| Compound | Case | Functional | Remark | Result |
|---|---|---|---|---|
| pristine TiN(100) | I atom (bonded to C, and to Ti of the surface) of intact adsorbed EtI, surface coverage 0.86 nm⁻² | RPBE ΔSCF on r²SCAN+rVV10 geometries | its lab check passed, but had no case like this | Fermi-referenced I 3d5/2 XPS binding energy calibrated to a single measured peak 620.72 eV |
| interstitial Mo atom in amorphous hydrogenated silicon carbonitride, a-SiCN:H, containing 39 at.% H | net charge 0, mean of the cells | r²SCAN+rVV10 on r²SCAN geometries | not checked against measurements; the glass is a bond-switching model; an electronic state is unsure; a saddle is unconfirmed; a lower path may be missing; charge or spin leaves the guest in some cells | diffusion barrier for 10 Å of travel starting at the global-minimum site 5.01 eV |
| reaction Ru(PhEt)(chd)* → Ru(cyclo[C(CHCH3)CHCHCHCHCH])(chd)* + H* on Ru(0001) precovered with 7.5 O per nm² | 1.59 nm² cell, PhEt: ethylbenzene, chd: 1,3-cyclohexadiene | rev-vdW-DF2 | this method missed its lab check on clean surfaces' barriers | activation energy from the adsorbed reactant 0.35 eV; coverage-induced shift of the transition-state energy from its clean-surface value, both relative to the gas phase 0.49 eV |
| amorphous ZrSiO4 | reaction Zr-O + H2O → Zr-OH + H-O of one molecule with one Zr-O bond, mean over 3 typical bonds | r²SCAN+rVV10 | barely checked against measurements; a learned potential made the glass; probably about 0.2 eV too low, to judge by coupled cluster on molecules; the search is unsure in glasses with a metal; at some sites the attacked bond doesn't fully break; at some sites a higher saddle may lie on the way; at some sites it includes a lasting rearrangement of the glass | E(TS) − E(free molecule) − E(empty glass) 1.16 eV |
| +2 charge state of the peroxide created when holes self-trap in amorphous 1:1:2 In-Ga-Zn oxide | within a few Å of an O site at EV, initially d(O–Ga) = 1.84 Å and d(O–Zn) = 1.91, 1.97 Å, EF = EC, vs. pristine film | r²SCAN | a learned potential made the glass; not checked against measurements, and a related check on crystals missed; one site in one model; the holes would rather be in the valence band | formation energy of the defect in the +2 charge state 3.11 eV |
| amorphous InGaZnO4 (cooled at 270 K/ps) | Ga atom (bonded to 6 O at 1.91 to 2.19 Å), defect-free, quenched sample 6 | LAK on r²SCAN geometries | such values missed their lab check; a learned potential made the glass | ⁷¹Ga quadrupole coupling constant (C_Q) -5.7 MHz |
| monoclinic HfO2 | C in an interstitial position, minimum-energy configuration at every charge state | HSE06 | not checked against measurements | E_f(strained) − E_f(unstrained) for q = +2 at EF = E_VBM, hydrostatic ΔV/V0 = -1.5% 95 meV; E_f(strained) − E_f(unstrained) for q = +2 at EF = E_VBM, hydrostatic ΔV/V0 = +1.5% -125 meV; strain-induced shift in formation energy under -2% in-plane biaxial strain on (001), q = +2, EF = E_VBM 199 meV; strain-induced shift in formation energy under +2% in-plane biaxial strain on (001), q = +2, EF = E_VBM -274 meV; strain-induced shift in formation energy for charge state q = +2 with EF at the valence band maximum, uniaxial stress along [100], ε = -1% -7 meV; strain-induced shift in formation energy for charge state q = +2 with EF at the valence band maximum, uniaxial stress along [100], ε = +1% -1 meV |
| gaseous BH2(OH2) | name: aquadihydridoboron | ωB97M-V//ωB97X-D3(BJ) | - | proportion of O 2p character in the extra electron's orbital at the fragmented anion geometry 66 %; proportion of H 1s character in the extra electron's orbital at the fragmented anion geometry 30 %; √⟨r²⟩ for the orbital holding the added electron in the fragmented anion 1.6 Å |